Calculated properties

At the r2SCAN level, the neutral V_Ti defect (15-fold site) in Ti₁₀CuSb₅ [C2] (32-atom cell, from the pure elements) shows a formation energy E_f of 1.82 eV. According to MACE-MPA-0 (machine-learned potential), the neutral V_As defect (site 4 of 4) in In₄AlPAs₄ [Cm] (30-atom cell, from the pure elements) has a formation energy E_f of 2.17 eV. According to PBEsol, a neutral La vacancy in CaLaY2Ru [P4/mmm] (30-atom cell, from the pure elements) has a formation energy E_f of 2.02 eV. According to PBEsol, the neutral V_Pd defect (site 1 of 2) in La₈PtPd₅ [I4̄] (28-atom cell, from the pure elements) has a formation energy E_f of 1.72 eV. At the PBEsol level, the neutral V_As defect (site 3 of 7) in Ga₄Al₄As₇Sb [Cm] (32-atom cell, from the pure elements) shows a formation energy E_f of 3.46 eV. At the PBEsol level, the neutral Ga_Ru defect in TaMnRuGa [F4̄3m] (32-atom cell, from the pure elements) shows a formation energy E_f of 1.59 eV. At the PBEsol level, a neutral Pt vacancy in LaPtBi [P63mc] (54-atom cell, from the pure elements) shows a formation energy E_f of 1.13 eV. According to r2SCAN, the neutral V_Si defect (site 1 of 7) in GeSi₁₅ [R3] (32-atom cell, Si-rich) has a formation energy E_f of 2.24 eV. According to r2SCAN, the neutral V_P defect (site 1 of 3) in Ga₇P₃AsSb₃ [P1] (42-atom cell, from the pure elements) has a formation energy E_f of 3.40 eV. At the r²SCAN+D3(BJ)+SOC level, the neutral V_Bi defect in La₆AlBi [P4/mmm] (32-atom cell, from the pure elements) shows a formation energy E_f of 4.12 eV. At the vdW-DF-cx level, the neutral Ca_Al defect in CaAlF₆ [Fm3̄m] (32-atom cell, from the pure elements) (remark: doubtful: it includes the strain energy of another functional's geometry) shows a formation energy E_f of 6.44 eV. According to r2SCAN, the neutral As_Sb defect (site 2 of 5) in In₆AsSb₅ [P4mm] (24-atom cell, from the pure elements) (remark: doubtful: it includes the strain energy of another functional's geometry) has a formation energy E_f of -0.05 eV. According to HSE06, the neutral V_S defect (next to 6 Ba) in Ba₃SnS₄ [Pmm2] (32-atom cell, from the pure elements) (remark: doubtful: it includes the strain energy of another functional's geometry) has a formation energy E_f of 4.55 eV. According to r²SCAN+rVV10, a neutral Si vacancy in Sr2IrCoSi2 [P-4m2] (24-atom cell, from the pure elements) has a formation energy E_f of 3.51 eV. At the PET-OMat-S (machine-learned potential) level, the neutral V_Sc defect (next to 3 Ga, 3 Sb and 8 Sc) in Sc₁₀Ga₃Sb₃ [P6̄2m] (32-atom cell, from the pure elements) shows a formation energy E_f of 1.80 eV. According to PET-OMAD-S (machine-learned potential), the neutral V_Ti defect in Hf₅ZrTi₂N₄ [P1] (36-atom cell, from the pure elements) has a formation energy E_f of 3.54 eV.